Simulation summary

Compound, Case, Functional, Remark, Barrier to hop into a neighbouring W vacancy [eV]
Sn on W's site in amorphous WSi2, mean over sites, PBEsol on r2SCAN geometries, not checked against measurements; a learned potential made the glass; sites were chosen for an easy hop of the host's atom, 0.73